{"formula": "2×1-reconstructed Si0.5Ge0.5(100) surface, one F per dimer atom", "case": "etch step (*Ge)SiF3 + H(g) → *Ge• + SiHF3(g) (H• breaking the last Si-Ge back bond, from the Si side; once the site has reacted with 2 F2), Si site with initial d(Si–F) = 1.56, 1.59, 1.59 Å and d(Si–Ge) = 2.36 Å, 1.22 nm² supercell", "xc": "r2SCAN+rVV10", "remark": "not checked against measurements; its electronic state is in doubt; one random arrangement of the alloy", "energy of the adsorbed products relative to the separated reactants, before desorption [eV]": -2.17, "energy to desorb the gaseous product [eV]": 0.61}